Simulation summary

With BEEF-vdW, we obtain for MoPtGe in P21/m, no. 11 a ΔEf of -0.15 eV/atom. With r²SCAN, we obtain for Be2CdHgS4 in I-4, no. 82 a ΔEf of -0.85 eV/atom. With GGA-PBEsol, we obtain for Cs2PbZnF6 in Fm-3m, no. 225 a ΔEf of -2.52 eV/atom. With DFT-LDA, we obtain for Ga4Al3N5P2 in Cm, no. 8 (remark: doubtful: it includes the strain energy of another functional's geometry) a ΔEf of -0.76 eV/atom. Calculations on Ti4NiGaC2 in P-6m2, no. 187 with vdW-DF-cx (remark: doubtful: it includes the strain energy of another functional's geometry) yield a ΔEf of -0.72 eV/atom. With PET-OMat-S (machine-learned potential), we obtain for K2Mg2SbBi in P4mm, no. 99 a ΔEf of -0.52 eV/atom. Calculations on Ti6Ga2C in Fm-3m, no. 225 with GGA-PBEsol yield a ΔEf of -0.50 eV/atom. Calculations on Zr2PdN in P63/mmc, no. 194 with MS2 yield a ΔEf of -1.13 eV/atom.